Simulation summary

Q: What does r2SCAN+rVV10 give for Cs2TeI6 (P-3m1)?
A: The mass density is 4.78 g/cc, the energy above the lowest-energy combination of other phases is 37 meV atom⁻¹ and the cohesive energy Ec is 2.34 eV per atom.
As measured, Cs2TeI6 (K2PtCl6 type, Fm-3m) has a density of 4.83 g/cm³ (calculated from X-ray cell, X-ray powder diffraction).

Q: What does r2SCAN+rVV10 give for Rb3Mn2P2Cl (I4mm)?
A: The mass density is 3.40 g/cc, the energy above the lowest-energy combination of other phases is 43 meV atom⁻¹ and the cohesive energy Ec is 3.25 eV per atom.

Q: What does GGA-PBE give for TaW2 (C2/m)?
A: The mass density is 18.16 g/cc, the energy above the lowest-energy combination of other phases is -30 meV atom⁻¹, the cohesive energy Ec is 8.42 eV per atom and the DOS(EF) is 0.41 per eV per atom.

Task: estimate the GGA-PBE result for TaOsSb (F-43m).
Answer: mass density 13.55 g/cc, energy above the lowest-energy combination of other phases -41 meV atom⁻¹ and cohesive energy Ec 6.63 eV per atom

Task: estimate the GGA-PBE result for GdIr4B4 (P4_2/n).
Answer: mass density 13.81 g/cc, energy above the lowest-energy combination of other phases -54 meV atom⁻¹, cohesive energy Ec 7.01 eV per atom and DOS(EF) 0.25 per eV per atom

Task: estimate the r2SCAN+D4 result for Si5N2S2Cl10 (P1).
Answer: mass density 1.95 g/cc and energy above the lowest-energy combination of other phases 58 meV atom⁻¹

Q: What does r2SCAN+rVV10 give for Li4SnTeI4 (P4/nmm) (spin-unpolarized)?
A: The mass density is 4.57 g/cc and the cohesive energy Ec is 2.95 eV per atom.

Task: estimate the r²SCAN result for NiNb4S8 (P6_3/mmc).
Answer: mass density 4.91 g/cc, energy above the lowest-energy combination of other phases -8 meV atom⁻¹, cohesive energy Ec 5.36 eV per atom and DOS(EF) 0.31 per eV per atom

Q: What does GGA-PBE give for KSn2IrS6 (P63/mcm) (no spin)?
A: The mass density is 3.87 g/cc and the cohesive energy Ec is 3.97 eV per atom.

Q: What does r²SCAN give for CsFeGeO4 (I-4)?
A: The mass density is 3.94 g/cc, the energy above the lowest-energy combination of other phases is 45 meV atom⁻¹ and the cohesive energy Ec is 4.75 eV per atom.

Q: What does GGA-PBE give for Gd3Mg5Ag (P-62m)?
A: The mass density is 4.92 g/cc, the cohesive energy Ec is 2.45 eV per atom and the DOS(EF) is 0.98 per eV per atom.

Q: What does r²SCAN give for CuInF6 (P-31c)?
A: The mass density is 4.97 g/cc, the energy above the lowest-energy combination of other phases is 16 meV atom⁻¹ and the cohesive energy Ec is 3.66 eV per atom.

Q: What does r²SCAN give for LiNiVF6 (P42nm)?
A: The mass density is 3.96 g/cc, the energy above the lowest-energy combination of other phases is -9 meV atom⁻¹ and the cohesive energy Ec is 4.73 eV per atom.

Task: estimate the r²SCAN result for NaTl3Se4 (P4/nbm).
Answer: mass density 7.07 g/cc, energy above the lowest-energy combination of other phases 19 meV atom⁻¹ and cohesive energy Ec 2.70 eV per atom

Task: estimate the GGA-PBE result for EuAu5 (P6/mmm).
Answer: mass density 14.60 g/cc, energy above the lowest-energy combination of other phases -5 meV atom⁻¹, cohesive energy Ec 3.31 eV per atom and DOS(EF) 0.50 per eV per atom

Q: What does r²SCAN give for Ti2Pd2Pb (P4/mbm)?
A: The mass density is 9.76 g/cc, the energy above the lowest-energy combination of other phases is 51 meV atom⁻¹, the cohesive energy Ec is 4.48 eV per atom and the DOS(EF) is 0.69 per eV per atom.

Task: estimate the GGA-PBE result for Cs6MgP2Te (R-3m).
Answer: mass density 3.29 g/cc, energy above the lowest-energy combination of other phases 47 meV atom⁻¹ and cohesive energy Ec 2.06 eV per atom

Task: estimate the r2SCAN+U result for Cu2CoCl4 (I-42m).
Answer: mass density 3.61 g/cc and energy above the lowest-energy combination of other phases 33 meV atom⁻¹

Q: What does r2SCAN+rVV10 give for Li3NbS4 (P-43m)?
A: The mass density is 1.87 g/cc, the energy above the lowest-energy combination of other phases is 97 meV atom⁻¹ and the cohesive energy Ec is 4.25 eV per atom.
As measured, Li3NbS4 (rock salt) has a density of 2.92 g/cm³ (powder, mechanochemically prepared, may contain amorphous phase, gas pycnometry).

Q: What does r2SCAN+D3 give for ZrI2 (P-3m1)?
A: The mass density is 6.13 g/cc, the energy above the lowest-energy combination of other phases is 164 meV atom⁻¹ and the DOS(EF) is 0.55 per eV per atom.

Task: estimate the r²SCAN result for ordered Rb0.5Li0.5F (C2/c).
Answer: mass density 3.48 g/cc, energy above the lowest-energy combination of other phases 4 meV atom⁻¹ and cohesive energy Ec 4.04 eV per atom

Task: estimate the r²SCAN result for Be2ReO3(CN)3 (R3).
Answer: mass density 4.12 g/cc, energy above the lowest-energy combination of other phases 639 meV atom⁻¹ and cohesive energy Ec 5.64 eV per atom

Q: What does r²SCAN give for RbPb2Lu4Te3 (R-3m)?
A: The mass density is 8.29 g/cc, the energy above the lowest-energy combination of other phases is 48 meV atom⁻¹, the cohesive energy Ec is 4.13 eV per atom and the DOS(EF) is 0.29 per eV per atom.

Task: estimate the r²SCAN result for Ba2LaRuO6 (R-3).
Answer: mass density 6.46 g/cc, energy above the lowest-energy combination of other phases -31 meV atom⁻¹ and cohesive energy Ec 5.79 eV per atom

Q: What does r2SCAN+rVV10 give for K2TlInTe4 (I-42m)?
A: The mass density is 5.52 g/cc, the energy above the lowest-energy combination of other phases is 4 meV atom⁻¹ and the cohesive energy Ec is 2.88 eV per atom.

Task: estimate the r2SCAN+U result for CdFeF5 (C2/c).
Answer: mass density 4.41 g/cc and energy above the lowest-energy combination of other phases 33 meV atom⁻¹

Task: estimate the GGA-PBE result for LiSmO2 (Pnma).
Answer: mass density 5.78 g/cc and energy above the lowest-energy combination of other phases 4 meV atom⁻¹
Experimentally, LiSmO2 (δ, P21/c) has a density of 6.64 g/cm³ (powder, from unit cell).

Task: estimate the GGA-PBE result for Tc2OsC (P-6m2).
Answer: mass density 13.64 g/cc, energy above the lowest-energy combination of other phases 16 meV atom⁻¹, cohesive energy Ec 7.56 eV per atom and DOS(EF) 0.49 per eV per atom

Task: estimate the GGA-PBE result for Zr2FeAl3 (R-3m).
Answer: mass density 5.22 g/cc, energy above the lowest-energy combination of other phases 20 meV atom⁻¹, cohesive energy Ec 5.07 eV per atom and DOS(EF) 0.95 per eV per atom

Q: What does r2SCAN+rVV10 give for Tl2ZnSiTe4 (I-42m)?
A: The mass density is 6.95 g/cc and the cohesive energy Ec is 3.00 eV per atom.

Task: estimate the GGA-PBE result for Cs3Cl4 (P4/mmm).
Answer: mass density 2.53 g/cc, energy above the lowest-energy combination of other phases 24 meV atom⁻¹ and cohesive energy Ec 2.85 eV per atom

Q: What does r²SCAN give for K2ZnSiTe4 (C2)?
A: The mass density is 3.92 g/cc, the energy above the lowest-energy combination of other phases is 19 meV atom⁻¹ and the cohesive energy Ec is 2.84 eV per atom.